Calculated properties

formula & symmetry & system & method & result \\
\hline
MoRhNi2 & P4/mmm, no. 123 & - & v2-sregTM & magnetic moment 0.22 μB/atom \\
YBiO4 & I41/amd, no. 141 & on the lattice of YVO4 & MGGAC & electron effective mass 0.31 m_e \\